Simulation summary

| Crystal | Space group | System | Functional | Mean atomic volume [Å3/atom] |
|---|---|---|---|---|
| F4 O2 Rb2 Te1 | I4/m, #87 | -2.4% strain applied along the [001] axis | r²SCAN | 18.9 |
| As3 Mg2 P1 Sn2 | C2, #5 | - | LAK | 27.8 |
| Ga1 Tl2 Zr1 | I4/mmm, #139 | - | r²SCAN | 21.9 |
| ordered In0.8Ga0.2Sb | Imm2, #44 | biaxial ε∥ = +2.4%, (001) plane | PET-OMAD-S (machine-learned potential) | 33.9 |